At the r²SCAN+rVV10 level, a free-standing (101) slab of polar orthorhombic (Pca21) HfO2 with 6 cation layers (polar c axis, bare surfaces) (remark: the same calculation in HSE06 missed its lab check; it may have no barrier to the lower form; only metastable; the k-mesh can miss a band edge) shows an ionisation energy (from the bulk band edge, polarization's positive face) of 5.69 eV and an ionisation energy (from the bulk band edge, polarization's negative face) of 7.78 eV.